Formula; Symmetry; Case; Functional; V/N [Å³/atom]
AgFr2AsCl6; Fm-3m, cubic; -; r²SCAN; 29.0
NbZrBa2O6; Fm-3m, cubic; under 4 GPa pressure; r²SCAN; 14.0